Computed values

formula, symmetry, case, theory, binding energy of one added Li atom [eV], voltage for one added Li atom [V], volume that one added Li atom takes up [Å³], change of the cell's net moment with one Li atom added [μB]
CuS₂, C2/m, interstitial Li, r2SCAN+rVV10, 1.47, 1.47, 24.6, 0.00
Be₃Ga₂B₂S₉, P1, interstitial Li, r²SCAN, 0.56, 0.56, 15.0, 1